Computed values

compound, space group, system, theory, result
Bi6O8Se, R-3, on the lattice of Bi6O8S, DFT-r2SCAN, mean nearest-neighbour distance 2.203 Å; Se-site bond length averaged over the 12 nearest neighbours 3.185 Å
BTe, Fmm2, +1.12% shear strain between [010] and [100], r2SCAN+rVV10, mean nearest-neighbour distance 2.006 Å; shortest Te–neighbor distance in the first coordination shell 2.302 Å; longest Te–neighbour distance in the first coordination sphere 2.304 Å
Pd₅AuBi₄, "Immm, #71", sheared by +0.75% between the [010] and [001] axes, DFT-r2SCAN, mean nearest-neighbour distance 2.804 Å; shortest Bi–neighbor distance in the first coordination shell 2.793 Å; longest Bi–neighbour distance in the first coordination sphere 3.027 Å
silver copper selenide, "P6₃/mmc, #194", same cell size and shape as NaCuSe, DFT-PBEsol, mean nearest-neighbour distance 2.612 Å; Ag-site bond length averaged over the 12 nearest neighbours 3.130 Å
ordered InAl₀.₅Ga₀.₅Se₃, "P1, #1", "ε = +2.25% along [001], all other strain components zero", DFT-HSE06, mean nearest-neighbour distance 2.416 Å; shortest Se–neighbor distance in the first coordination shell 2.323 Å; longest Se–neighbour distance in the first coordination sphere 2.657 Å
GaVO4, P2/c, on the lattice of GaTaO4, DFT-r2SCAN, mean nearest-neighbour distance 1.844 Å; V-site bond length averaged over the 6 nearest neighbours 1.939 Å
chromium titanium aluminium carbide, "P6₃/mmc, #194", sheared by +1.12% between the [112̄0] and [0001] axes, DFT-PBEsol, mean nearest-neighbour distance 2.089 Å; shortest Ti–neighbor distance in the first coordination shell 2.121 Å; longest Ti–neighbour distance in the first coordination sphere 2.132 Å
Hg3Zn5S6Te2, P3m1, "+1% uniaxial strain along [0001], other dimensions held", DFT-r2SCAN, mean nearest-neighbour distance 2.430 Å; shortest S–neighbor distance in the first coordination shell 2.311 Å; longest S–neighbour distance in the first coordination sphere 2.566 Å
Tl3AsS3, R3m, "+1.6% biaxial strain in the (0001) plane, other dimensions held", DFT-PBEsol, mean nearest-neighbour distance 2.591 Å; shortest As–neighbor distance in the first coordination shell 2.272 Å; longest As–neighbour distance in the first coordination sphere 2.272 Å
Cs2SnF2Br2Cl2, Fmmm, on the lattice of Cs2GeF2Br2Cl2, DFT-HSE06, mean nearest-neighbour distance 2.591 Å; Sn-site bond length averaged over the 2 nearest neighbours 1.983 Å
rocksalt zinc(II) oxide, -, "ε = +1.5% along [001], all other strain components zero", DFT-HSE06, mean nearest-neighbour distance 2.137 Å; shortest O–neighbor distance in the first coordination shell 2.137 Å; longest O–neighbour distance in the first coordination sphere 2.169 Å
Hf₄Ag₃Au₅, "I4mm, #107", same cell size and shape as Ti₄Ag₃Au₅, DFT-r2SCAN, mean nearest-neighbour distance 2.803 Å; Hf-site bond length averaged over the 12 nearest neighbours 2.962 Å